First-principles data

compound  functional  remark  result
one Ge adatom on adsorbate-free wurtzite ZnO(10-10)  transition-state theory on PBEsol with r2SCAN+rVV10's prefactor  the same calculation in r2SCAN+rVV10 missed its lab check on barriers; the adatom is metastable, as it's lower once it enters or rearranges the surface; the prefactor is assumed, and may be tenfold off; only a scale, as the barrier is under 3 kT  hopping rate per path in the easiest direction at 400 °C 1.8e+11 s⁻¹
Hf/β-Mo2N(001) (single adatom, clean surface)  transition-state theory on RPBE with rev-vdW-DF2's prefactor  the same calculation in r2SCAN+rVV10 missed its lab check on barriers  hopping rate per path in the easiest direction at 25 °C 0.65 s⁻¹; hopping rate per path in the easiest direction at 100 °C 190 s⁻¹; hopping rate per path in the easiest direction at 250 °C 120000 s⁻¹; hopping rate per path in the easiest direction at 400 °C 4.4e+06 s⁻¹